LAK on r2SCAN geometries gives an In atom (neighbours O at 2.07, 2.15 and 2.23 Å; nearest metal Zn at 3.19 Å; 2.91 Å from the defect) with the most spin in its sphere at an O vacancy holding one H (charge 0; as H on metal; the missing O was bonded to 2 In, 1 Ga and 1 Zn; nearest metals Zn at 2.0 Å, Ga at 2.2 Å, In at 2.6 Å, In at 2.9 Å and Ga at 3.2 Å) in amorphous InGaZnO4 of low density (4.75 g/cm³) (remark: not checked against measurements; a learned potential made the glass; the isotropic part lacks core polarization; this form is never the stable one in HSE06) a Fermi contact term for ¹¹⁵In of 7085 MHz, a principal ¹¹⁵In hyperfine coupling constant of least magnitude of 6993 MHz, a principal hyperfine parameter A_ii of ¹¹⁵In (second largest in magnitude) of 6996 MHz and a largest-magnitude principal value of the ¹¹⁵In hyperfine tensor of 7264 MHz.
r2SCAN+rVV10 gives one Ti atom on suspended single-layer 1H-MoS2 with a vacancy cluster of one Mo plus its six nearest-neighbour S atoms (remark: this method missed its lab check; the top is a crossing of two electronic states; the empty opening is metastable) a relative energy of the permeation transition state (reference: isolated atom) of -6.64 eV, an energy of the penetration transition state referenced to bulk Ti of -1.77 eV and a transition-state energy for passing through the sheet, relative to an adatom on the pristine sheet of -4.20 eV.
r2SCAN+rVV10 gives a 4-atom Cu cluster on bare hexagonal La2O3(0001) (most stable structure located, not reacted with the substrate) (remark: this method missed its lab check) an energy gain per atom on clustering of isolated adatoms (positive if clustering is favourable) of 1.20 eV, an E_(N−1) + E_1 − E_N (adsorbed clusters and isolated adatom) of 1.82 eV, a formation energy per atom with respect to bulk metal of 1.54 eV, an average binding energy per atom of the supported cluster, free-atom reference (positive = bound) of 2.60 eV and a reaction energy for dissociation into adsorbed fragments of 2 and 2 atoms of 1.43 eV.
HSE06 on r2SCAN geometries predicts that a Ga atom (neighbours O at 1.82, 1.84 and 1.86 Å; nearest metal Ga at 2.91 Å; 1.68 Å from the defect) with the most spin in its sphere at an O vacancy (charge +1; the missing O was bonded to 2 Ga and 1 Zn; nearest metals Ga at 1.7 Å, Ga at 1.8 Å, Zn at 2.2 Å, Zn at 3.0 Å and Ga at 3.0 Å) in amorphous Ga-Zn-O with Ga:Zn = 2:1 (remark: not checked against measurements; a learned potential made the glass; this method's Ga and In couplings were 30 to 70% too small in two measured radicals; the isotropic part lacks core polarization; this form is never the stable one in HSE06) has an isotropic hyperfine coupling a_iso of gallium-69 of 1472 MHz, a ⁶⁹Ga hyperfine tensor principal component with the smallest absolute value of 1406 MHz, a principal ⁶⁹Ga hyperfine coupling constant of intermediate magnitude of 1408 MHz and a largest-magnitude principal component of the gallium-69 hyperfine interaction of 1603 MHz.
HSE06 on r2SCAN geometries predicts that an O atom (bonded to 2 Ga and 1 Zn; 3.54 Å from the defect) at interstitial H (charge -1; as H on metal; nearest metals Ga at 1.7 Å, Ga at 2.0 Å, Ga at 2.5 Å, Zn at 2.9 Å and Ga at 3.1 Å) in amorphous Ga-Zn-O with Ga:Zn = 5:1 (remark: such values missed their lab check; a learned potential made the glass; usually not the lowest form at this charge) has a C_Q(¹⁷O) of 5.53 MHz.
r2SCAN+rVV10 predicts that acetic acid adsorbed on diamond(100)-(2×1), with one H on each dimer atom (molecularly adsorbed at 0.99 per nm²) has a Bader charge on the adsorbate (net, positive for electron loss) of -0.01 e and a ΔE_vac on adsorption of -0.10 eV.
HSE06 ΔSCF on r2SCAN+rVV10 geometries predicts that an N atom (in C6H18N3Zr; bonded to 2 C and Zr) of the adsorbed product of the step O-H* + Zr(NMe2)4 → O-Zr(NMe2)3* + HNMe2 on hydroxylated m-ZrO2(-111) at a bridging OH coverage of 4.5 nm⁻² (θ = 0.75 nm⁻²) (remark: its lab check passed, but had no case like this; the product may have lower forms) has a N 1s BE (vs. E_vac of the adsorbate-free surface, one-point calibration to experiment) of 402.30 eV.
r2SCAN with HSE06 band edges gives the Cl_{i} defect in Ge-I (remark: a lower state may be missing; this method missed its lab check) a maximum stable charge state of 1 e and a lowest stable defect charge state of 0.00 e.
transition-state theory on optB88-vdW//r2SCAN+rVV10 gives the reaction [C6H6N]* + SiH2I2 → I* + [C6H6N]SiH2I at a full inhibitor layer of aniline (bound by aniline → C6H6N* + ½ H2; 5.4 per nm²), less one molecule per cell, on clean Cu(111) (A = 1.48 nm², P = 10 Pa) (remark: not checked against measurements; with estimated vibrations) an Arrhenius-form activation energy for release of the gaseous product from the surface at 400 °C of 0.67 eV and a base-10 logarithm of the product desorption rate constant in s⁻¹ at 400 °C of 11.5.
r2SCAN+rVV10//rev-vdW-DF2 gives the surface reaction CCHCHCC_ads → CHCHC_ads + C2_ads at the Al/Sc-terminated (111) surface of Al3Sc (remark: the same calculation in rev-vdW-DF2 missed its lab check; the surface itself rearranges) an activation barrier relative to the adsorbed reactant of 1.05 eV.
r2SCAN-D4//ωB97X-D3(BJ) gives the gas-phase dissociative ionization e⁻ + CuMe → Cu + CH3⁺ + 2 e⁻ (remark: not checked against measurements) a reaction threshold energy from thermochemistry at 0 K of 12.58 eV.
ωB97M-V/SMD//B3LYP-D4 with no outer waters and a literature proton hydration energy predicts that the aqueous equilibrium [RuO2F(OH)(H2O)] ⇌ [RuO2F(OH)2]⁻ + H⁺ (remark: this method missed its lab check; the method's mean absolute error on like measurements is 4.1 log units; a closed shell was kept, though an open one is lower) has a negative base-10 logarithm of the acid dissociation constant at 25 °C of -0.2 and a ΔG° of reaction at 25 °C of -1.1 kJ/mol.
RPBE//rev-vdW-DF2 predicts that SiCl2OH(ads) on Si-terminated WSi2(112), tetragonal phase (remark: the same calculation in rev-vdW-DF2 missed its lab check; some starts fell apart, so it may be short-lived) has a formation energy (gas-phase reference states: H2O, SiH4, HCl, H2) of -2.35 eV.
r2SCAN+rVV10//rev-vdW-DF2 gives MoH(CO)2* → MoH(CO)* + CO* on Mo(110) (remark: the same calculation in rev-vdW-DF2 missed its lab check) an activation barrier relative to the adsorbed reactant of 0.52 eV.
transition-state theory on ωB97M(2)//PBE0-D3(BJ) predicts that the gas-phase reaction Si(NMe2)(OMe)3 → SiH(OMe)3 + MeN=CH2 (remark: not checked against measurements; a structure keeps a stray imaginary mode) has a log10 of the high-pressure-limit unimolecular rate constant k∞ in s⁻¹ at 200 °C of -24.4, a log10 of the high-pressure-limit unimolecular rate constant k∞ in s⁻¹ at 300 °C of -17.9 and a log10 of the high-pressure-limit unimolecular rate constant k∞ in s⁻¹ at 400 °C of -13.3.
ωB97M-V//r2SCAN+rVV10 predicts that the reaction Hf(NEtMe)4 → HfC12H32N4* (in which the surface's N-Si bond parts; Hf(NEtMe)4 = tetrakis(ethylmethylamido)hafnium) on amorphous Si3N4 with 4.3 NH2 and 4.3 NH per 100 Å² of surface (2.33 nm² supercell) (remark: r2SCAN+rVV10 missed its lab check on barriers; its edge-sharing tetrahedra may be unusually reactive; one patch of a glass that a learned potential made; other bonds change too; the slab has a lower form) has an activation energy E_a referenced to the adsorbed state of 1.41 eV and a TS energy relative to separated reactants of 0.03 eV.